compound  symmetry  functional  heat of formation per weight by the RPA [kJ/g]
ScBC  P63/mmc  derived from the RPA on formation and cohesion (on r2SCAN's orbitals)  2.740